Task: estimate the PBEsol+U result for HfSnO4 in Cmmm, orthorhombic.
Answer: theoretical smallest direct gap 2.134 eV

Q: What does HSE give for SrThCl6 in R-3, rhombohedral (+1.5% shear strain between [11-20] and [0001]) (remark: doubtful: the k-points may have missed a band edge, or a crossing of bands)?
A: The theoretical smallest direct gap is 6.693 eV.

Task: estimate the HSE result for RaSr2Se3 in P-3m1.
Answer: theoretical smallest direct gap 3.405 eV

In experiments on Bi2O3 (P-421c), the band gap is 2.58 eV (β, tetragonal).
Q: What does DD-RSH-CAM+SOC give for beta-Bi2O3?
A: The theoretical smallest direct gap is 3.044 eV.

Task: estimate the HSE12s+SOC result for Ba3SnS4 in Pmm2, orthorhombic (at 2 GPa).
Answer: theoretical smallest direct gap 1.093 eV

Q: What does HSE give for Ga4As2BiP in I-4, tetragonal?
A: The theoretical smallest direct gap is 0.707 eV.

Task: estimate the RS-DDH+SOC result for CsTaOBrCl3 in P1.
Answer: theoretical smallest direct gap 4.440 eV

Q: What does HSE give for Mg3ZnO4 in Pmmm (-3% uniaxial strain along [010])?
A: The theoretical smallest direct gap is 5.582 eV.

Q: What does r²SCAN give for Rb2HfBr6 in I4/m, tetragonal?
A: The theoretical smallest direct gap is 3.654 eV.

Q: What does rev-vdW-DF2 give for Lu2IClBr4 in P1, triclinic?
A: The theoretical smallest direct gap is 3.391 eV.

Q: What does MS-PBEl give for CaAg2S2 in I4_1/amd, tetragonal (on the lattice of SrAg2S2)?
A: The theoretical smallest direct gap is 2.276 eV.

Task: estimate the HISS+SOC result for Cs2SrF4 in I4/mmm, tetragonal.
Answer: theoretical smallest direct gap 8.671 eV